DFT results

Calculations on TaNb2VN4 (space group R3m) with revPBE yield a ΔH_f of -1.02 eV/atom.
With MACE-MPA-0 (machine-learned potential), we obtain for MgZn5O6 (space group R3) a ΔH_f of -1.77 eV/atom.
Calculations on La2NiSiO6 (space group P4/mmm) with optB88-vdW (remark: not the ground state; doubtful: it includes the strain energy of another functional's geometry) yield a ΔH_f of -3.05 eV/atom.
With GGA-PBE, we obtain for BaCaHf2O6 (space group Pmm2) (remark: doubtful: it includes the strain energy of another functional's geometry) a ΔH_f of -3.37 eV/atom.
Calculations on RbLiTaNbO6 (space group R3m) with GGA-PBE (remark: doubtful: it includes the strain energy of another functional's geometry) yield a ΔH_f of -2.53 eV/atom.
With GGA-PBEsol, we obtain for Al3BP2As2 (space group Pmm2) a ΔH_f of -0.26 eV/atom.
Calculations on InYAl2N4 (space group Pm) with PET-OMat-S (machine-learned potential) yield a ΔH_f of -1.01 eV/atom.
Calculations on Bi2RuAlO6 (space group C2/m) with GGA-PBEsol yield a ΔH_f of -1.50 eV/atom.
With PBEsol+D3, we obtain for In5GaSe5S (space group P3m1) a ΔH_f of -0.52 eV/atom.
With PBE+D4, we obtain for Ga5AlN2P4 (space group Cm) (remark: doubtful: it includes the strain energy of another functional's geometry) a ΔH_f of -0.38 eV/atom.
Calculations on CoIr2NiAl4 (space group I4mm) with r²SCAN+rVV10 (remark: doubtful: it includes the strain energy of another functional's geometry) yield a ΔH_f of -0.82 eV/atom.
Calculations on Cd3Hg2S2Te3 (space group Cm) with PET-OMat-S (machine-learned potential) yield a ΔH_f of -0.34 eV/atom.
Calculations on Y2TiSiO7 (space group Cm) with GGA-PBEsol yield a ΔH_f of -3.38 eV/atom.
With DFT-LDA, we obtain for Na2SnCPO7 (space group P21/m) (remark: doubtful: it includes the strain energy of another functional's geometry) a ΔH_f of -2.13 eV/atom.
Calculations on La4Mn3RuSi4 (space group Pmm2) with GGA-PBE (remark: doubtful: it includes the strain energy of another functional's geometry) yield a ΔH_f of -0.55 eV/atom.
Calculations on Ge3C (space group P3m1) with rSCAN (remark: doubtful: it includes the strain energy of another functional's geometry) yield a ΔH_f of 0.54 eV/atom.
With revTPSS, we obtain for orthorhombic TaNi3 (remark: doubtful: it includes the strain energy of another functional's geometry) a ΔH_f of -0.36 eV/atom.
With SevenNet-0 (machine-learned potential), we obtain for LiSbZr2O6 (space group P4/mmm) a ΔH_f of -2.30 eV/atom.
With MACE-MPA-0 (machine-learned potential), we obtain for BiAlO3 (space group P4mm) (remark: doubtful: it includes the strain energy of another functional's geometry) a ΔH_f of -2.24 eV/atom.
Calculations on KBe2BO3H2 (space group R32) with SevenNet-l3i5 (machine-learned potential) yield a ΔH_f of -1.75 eV/atom.
With GGA-PBEsol, we obtain for Cu3Te2 (space group P4mm) a ΔH_f of -0.04 eV/atom.
With PBE+U, we obtain for CoZnFe4O8 (space group F-43m) a ΔH_f of -1.69 eV/atom.
With r²SCAN, we obtain for Bi2Sb2P3I3 (space group Cm) (remark: doubtful: it includes the strain energy of another functional's geometry) a ΔH_f of 0.12 eV/atom.
Calculations on magnesium zirconate (space group P4mm) with MACE-MPA-0+D3(BJ) (machine-learned potential) yield a ΔH_f of -2.94 eV/atom.